{"formula": "orthorhombic Sr2NiPtIn4", "sg": "Amm2, no. 38", "xc": "DFT-r2SCAN", "ρ × λ (worst axis) [×10⁻¹⁶ Ω m²]": 26.6}
{"formula": "orthorhombic La3Pd4Al4", "sg": "Immm, no. 71", "xc": "DFT-r2SCAN", "ρ × λ (worst axis) [×10⁻¹⁶ Ω m²]": 22.5}
{"formula": "SrY8", "sg": "Fmmm", "xc": "DFT-r2SCAN", "ρ × λ (worst axis) [×10⁻¹⁶ Ω m²]": 42.2, "degree of transport spin polarisation [%]": 8}
{"formula": "orthorhombic BaSn2Bi3", "sg": "Pmmn, no. 59", "xc": "r²SCAN+rVV10", "ρ × λ (worst axis) [×10⁻¹⁶ Ω m²]": 136}
{"formula": "tetragonal Sc2Rh5ZnB2", "sg": "P4/mbm, no. 127", "xc": "DFT-r2SCAN", "ρ × λ (worst axis) [×10⁻¹⁶ Ω m²]": 25.2}
{"formula": "monoclinic SrLa4Te5", "sg": "C2/m, no. 12", "xc": "r²SCAN+rVV10", "ρ × λ (worst axis) [×10⁻¹⁶ Ω m²]": 37.2}
{"formula": "tetragonal YNiGa5", "sg": "P4/mmm, no. 123", "xc": "DFT-r2SCAN", "ρ × λ (worst axis) [×10⁻¹⁶ Ω m²]": 18.5}
{"formula": "orthorhombic Ba5ZnIn2", "sg": "Pbam, no. 55", "xc": "DFT-r2SCAN", "ρ × λ (worst axis) [×10⁻¹⁶ Ω m²]": 60.4}
{"formula": "hexagonal Tm2Ni12P7", "sg": "P-6, no. 174", "xc": "DFT-r2SCAN", "ρ × λ (worst axis) [×10⁻¹⁶ Ω m²]": 60.2}
{"formula": "orthorhombic Ba4ZnAl3", "sg": "Pmm2, no. 25", "xc": "DFT-r2SCAN", "ρ × λ (worst axis) [×10⁻¹⁶ Ω m²]": 72.4, "degree of transport spin polarisation [%]": -26}
{"formula": "tetragonal V5Ir4Pd", "sg": "P4/mmm, no. 123", "xc": "DFT-r2SCAN", "ρ × λ (worst axis) [×10⁻¹⁶ Ω m²]": 15.0}
{"formula": "CuAu4", "sg": "C2/m", "xc": "DFT-r2SCAN", "ρ × λ (worst axis) [×10⁻¹⁶ Ω m²]": 10.0}
{"formula": "tetragonal ZrFePd6", "sg": "P4/mmm, no. 123", "xc": "DFT-r2SCAN", "ρ × λ (worst axis) [×10⁻¹⁶ Ω m²]": 32.7, "degree of transport spin polarisation [%]": 42}
{"formula": "monoclinic Ba6Ag2AuO", "sg": "P21/c, no. 14", "xc": "DFT-r2SCAN", "ρ × λ (worst axis) [×10⁻¹⁶ Ω m²]": 60.6}
{"formula": "orthorhombic MgCoP", "sg": "Pnma, no. 62", "xc": "DFT-r2SCAN", "ρ × λ (worst axis) [×10⁻¹⁶ Ω m²]": 55.8}
{"formula": "TiNb2In", "sg": "P4/mmm", "xc": "DFT-r2SCAN", "ρ × λ (worst axis) [×10⁻¹⁶ Ω m²]": 13.6}
{"formula": "tetragonal CaMg4Ge3", "sg": "P4/mmm, no. 123", "xc": "DFT-r2SCAN", "ρ × λ (worst axis) [×10⁻¹⁶ Ω m²]": 73.1}
{"formula": "tetragonal ScMgNiRh", "sg": "P4mm, no. 99", "xc": "DFT-r2SCAN", "ρ × λ (worst axis) [×10⁻¹⁶ Ω m²]": 35.3}
{"formula": "monoclinic Sc2Pd3Zn4", "sg": "C2/m, no. 12", "xc": "DFT-r2SCAN", "ρ × λ (worst axis) [×10⁻¹⁶ Ω m²]": 24.5}
{"formula": "triclinic PdPt6B3", "sg": "P1, no. 1", "xc": "DFT-r2SCAN", "ρ × λ (worst axis) [×10⁻¹⁶ Ω m²]": 24.1}
{"formula": "trigonal AgAuNb2S4", "sg": "P-3m1, no. 164", "xc": "DFT-r2SCAN", "ρ × λ (worst axis) [×10⁻¹⁶ Ω m²]": 384}
{"formula": "YIrZn", "sg": "Pnma", "xc": "DFT-r2SCAN", "ρ × λ (worst axis) [×10⁻¹⁶ Ω m²]": 24.4}
{"formula": "trigonal Nb3V8Au", "sg": "P3m1, no. 156", "xc": "DFT-r2SCAN", "ρ × λ (worst axis) [×10⁻¹⁶ Ω m²]": 31.0, "degree of transport spin polarisation [%]": 1}
{"formula": "rhombohedral Y3MgZn4", "sg": "R-3m, no. 166", "xc": "DFT-r2SCAN", "ρ × λ (worst axis) [×10⁻¹⁶ Ω m²]": 23.1}